Crystal; Symmetry; Functional; Remark; Mean atomic volume [Å³/atom]
Ca3Mg2Al; P4/mmm; PET-MAD-S 1.6 (machine-learned potential); -; 29.6
Cs4Sb2O5; Cm; r2SCAN; -; 27.4
Zn8S3O2SeTe2; Pmm2; MACE-MPA-0 (machine-learned potential); -; 20.2
Co2HfGe2; Fmmm; PBEsol; doubtful: it relaxed to a cell whose proportions differ from the given one's by over 8%; 14.0